DFT results

Compound  Symmetry  System  Method  Result  experiment
InAsTe₃  Cm, No. 8  -  r2SCAN+rVV10  mass density 6.38 g/cc; E_coh 2.82 eV atom⁻¹  -
BaCaZr8(PO4)12  P-1  -  r2SCAN+rVV10  mass density 3.35 g/cc; formation energy with respect to competing phases 1 meV per atom; E_coh 6.36 eV atom⁻¹  -
VRuSb  P6₃/mmc, No. 194  non-spin-polarized  DFT-r2SCAN  mass density 9.59 g/cc; E_coh 4.52 eV atom⁻¹; density of states at the Fermi level 1.153 per eV per atom  -
Mg2ZnO3  Imm2  -  r2SCAN+rVV10  mass density 3.82 g/cc; formation energy with respect to competing phases 109 meV per atom; E_coh 4.77 eV atom⁻¹  -
ZrCrMn  Pm, No. 6  -  DFT-r2SCAN  mass density 6.60 g/cc; formation energy with respect to competing phases 59 meV per atom; E_coh 4.16 eV atom⁻¹; density of states at the Fermi level 0.69 per eV per atom  -
Mg₄TiN₄  P1̄, No. 2  -  DFT-r2SCAN  mass density 3.13 g/cc; formation energy with respect to competing phases 34 meV per atom; E_coh 4.58 eV atom⁻¹  -
K₂LiVO₄  C2/m, No. 12  -  DFT-r2SCAN  mass density 2.76 g/cc; formation energy with respect to competing phases -13 meV per atom; E_coh 4.86 eV atom⁻¹  -
Na₂Sn(BO₃)₂  R3̄, No. 148  -  DFT-r2SCAN  mass density 3.96 g/cc; formation energy with respect to competing phases -20 meV per atom; E_coh 5.47 eV atom⁻¹  -
Th₂GeN₂  I4/mmm, No. 139  -  DFT-r2SCAN  mass density 8.74 g/cc; formation energy with respect to competing phases 98 meV per atom; E_coh 6.49 eV atom⁻¹; density of states at the Fermi level 0.61 per eV per atom  -
LiMgPtGe  F4̄3m, No. 216  -  DFT-r2SCAN  mass density 8.35 g/cc; formation energy with respect to competing phases -8 meV per atom; E_coh 3.86 eV atom⁻¹; density of states at the Fermi level 0.28 per eV per atom  -
Sc₅MgCo₄  P4/mmm, No. 123  -  DFT-r2SCAN  mass density 4.68 g/cc; formation energy with respect to competing phases 3 meV per atom; E_coh 4.33 eV atom⁻¹; density of states at the Fermi level 0.37 per eV per atom  -
NaCd₂InTe₄  I4̄2m, No. 121  -  r2SCAN+rVV10  mass density 5.03 g/cc; formation energy with respect to competing phases 27 meV per atom; E_coh 2.65 eV atom⁻¹  -
SrLaNiRuO₆  Pc, No. 7  -  DFT-r2SCAN  mass density 6.62 g/cc; formation energy with respect to competing phases -26 meV per atom; E_coh 5.69 eV atom⁻¹  -
BaMg₂S₃  Immm, No. 71  -  DFT-r2SCAN  mass density 3.37 g/cc; formation energy with respect to competing phases 23 meV per atom; E_coh 4.29 eV atom⁻¹  -
Y₃PbC  Pm3̄m, No. 221  -  DFT-r2SCAN  mass density 6.82 g/cc; formation energy with respect to competing phases -26 meV per atom; E_coh 5.28 eV atom⁻¹; density of states at the Fermi level 0.45 per eV per atom  -
Ba2ZnMoO6  Fm-3m  -  DFT-r2SCAN  mass density 6.62 g/cc; formation energy with respect to competing phases -7 meV per atom; E_coh 5.40 eV atom⁻¹  -
SnVO₂  C2/m, No. 12  -  r2SCAN+U  mass density 6.14 g/cc; formation energy with respect to competing phases 111 meV per atom; density of states at the Fermi level 0.12 per eV per atom  -
NdRuCl  P3̄m1, No. 164  -  vdW-DF-cx  mass density 6.04 g/cc; formation energy with respect to competing phases 79 meV per atom; density of states at the Fermi level 0.75 per eV per atom  -
Fe₂Mo₃O₁₂  Pbcn, No. 60  -  r2SCAN+U  mass density 3.49 g/cc; formation energy with respect to competing phases -12 meV per atom  -
La₂CuSn₆  Amm2, No. 38  -  DFT-r2SCAN  mass density 7.17 g/cc; formation energy with respect to competing phases -7 meV per atom; E_coh 3.98 eV atom⁻¹; density of states at the Fermi level 0.23 per eV per atom  -
Cd₂SnSiAs₄  I4̄, No. 82  -  r2SCAN+rVV10  mass density 5.41 g/cc; formation energy with respect to competing phases 3 meV per atom; E_coh 3.07 eV atom⁻¹  -
FeCo₂Al₄  I4/mmm, No. 139  -  DFT-r2SCAN  mass density 5.13 g/cc; formation energy with respect to competing phases 91 meV per atom; E_coh 4.39 eV atom⁻¹; density of states at the Fermi level 0.21 per eV per atom  -
Na₂ZnSn₃  Cm, No. 8  -  DFT-r2SCAN  mass density 4.96 g/cc; formation energy with respect to competing phases 24 meV per atom; E_coh 2.40 eV atom⁻¹; density of states at the Fermi level 0.20 per eV per atom  -
Tl₂SnS₃  Cmcm, No. 63  -  DFT-r2SCAN  mass density 6.10 g/cc; formation energy with respect to competing phases 11 meV per atom; E_coh 3.22 eV atom⁻¹  Tl2SnS3 (monoclinic, C2/m): density 6.27 g/cm³
CuScSeS  P3m1, No. 156  -  DFT-r2SCAN  mass density 4.62 g/cc; formation energy with respect to competing phases 15 meV per atom; E_coh 4.73 eV atom⁻¹  -
MnP-type CoAs  -  -  DFT-r2SCAN  mass density 8.41 g/cc; E_coh 3.99 eV atom⁻¹; density of states at the Fermi level 0.353 per eV per atom  density 8.22 g/cm³ (orthorhombic, 298 K)
PrAsTe  Pnma, No. 62  -  DFT-HSE06  mass density 6.89 g/cc; formation energy with respect to competing phases -63 meV per atom  -
Ra2Cu2VF12  P-1  -  r2SCAN+U  mass density 5.95 g/cc; formation energy with respect to competing phases 2 meV per atom  -
Rb₂Te  P6₃/mmc, No. 194  -  DFT-r2SCAN  mass density 3.86 g/cc; formation energy with respect to competing phases 31 meV per atom; E_coh 2.43 eV atom⁻¹  Rb2Te (phase not stated): density 3.62 g/cm³ (pycnometric)
stannite Cu₂ZnSiS₄  -  -  DFT-r2SCAN  mass density 4.05 g/cc; formation energy with respect to competing phases -12 meV per atom; E_coh 3.89 eV atom⁻¹  Cu2ZnSiS4 (orthorhombic wurtz-stannite, Pmn21): density 3.97 g/cm³ (calculated from X-ray cell)
SrPt₂B  P6₂22, No. 180  -  DFT-r2SCAN  mass density 11.64 g/cc; formation energy with respect to competing phases 40 meV per atom; E_coh 5.60 eV atom⁻¹; density of states at the Fermi level 0.48 per eV per atom  -
Sc₃Te  Cmcm, No. 63  -  DFT-r2SCAN  mass density 4.59 g/cc; formation energy with respect to competing phases 20 meV per atom; E_coh 4.27 eV atom⁻¹; density of states at the Fermi level 0.73 per eV per atom  -